Calculated properties

SrSc₂In₃ (space group P4/mmm) | MACE-MPA-0 (machine-learned potential) | softest optical mode frequency at q = 0 (negative if unstable): 62.87 cm⁻¹
In₂GaPSb₂ (space group I4̄m2) | HSE06 | electron band mass: 0.03 m₀
Au₆Cu₇(101̄1) slab (space group R3̄m), slab thickness = 8.4 Å | r2SCAN | work function Φ: 4.7 eV
YSc₂CuAl₃Ge₂(010) slab (space group Amm2), slab thickness = 11.8 Å | vdW-DF | work function Φ: 3.1 eV
Nb₃Ru₄Al(110) slab (space group P4/mmm), slab thickness = 4.3 Å | HSE06 (remark: doubtful: it includes the strain energy of another functional's geometry) | surface energy σ: 2.3 J/m^2
Ba2Mg3Al (space group R-3m), neutral Mg-on-Ba antisite, 24-atom cell | PBEsol | DOS near EF (about ±0.4 eV): 0.751 states/eV per atom
In3Sn5 (space group Pmmm) | r2SCAN | unit cell dimension a: 4.455 Å | lattice parameter b: 4.737 Å | c: 10.21 Å
triclinic CuWO4 (space group P-1), (110) surface, 10.3 Å film | r2SCAN (remark: not the ground state; doubtful: two programs disagree under PBEsol) | magnetic moment: 0.2 μB per atom
Zr₆CoAs₂ (space group P31m), neutral arsenic-site vacancy, 27-atom simulation cell | r2SCAN | DOS near EF (about ±0.4 eV): 0.914 states/eV per atom
ScAgZn2 (space group Fm-3m), (110) surface, 18.0 Å film | vdW-DF-cx (remark: doubtful: it includes the strain energy of another functional's geometry) | surface energy σ: 1.5 J/m^2
Mg₅Zn₄ (space group I4/mmm), cadmium replacing zinc, 1/12 substitution | PBEsol | DOS near EF (about ±0.4 eV): 0.354 states/eV per atom
BS₂ (boron disulfide) (space group P2₁/c), zinc replacing boron (site 2 of 2), 1/8 substitution | r2SCAN+D3(BJ) | mean dopant-site bond length (CN = 3): 2.221 Å | ΔV_atom/V_atom: 3.033 %
TaNbMo₆ (space group P4/mmm), neutral antisite tantalum on the niobium sublattice, 32-atom simulation cell | PBEsol | DOS near EF (about ±0.4 eV): 0.518 states/eV per atom
PtPdTe₃Se, neutral selenium-site vacancy in a sheet, 24-atom simulation cell | r2SCAN+rVV10 | thickness between the outermost atoms: 8.104 Å | average outward movement of the atoms coordinating the defect site: 0.137 Å | maximum host-atom displacement: 0.295 Å
BaNiCu₂(112̄0) slab (space group R3̄m), slab thickness = 4.2 Å | PET-OMat-S (machine-learned potential) | surface energy σ: 0.9 J/m^2
TaMoS₂Se₂, nitrogen replacing sulfur (next to 2 Mo and 1 Ta) in a sheet, 1/12 substitution | r2SCAN (remark: doubtful) | work function Φ: 6.0 eV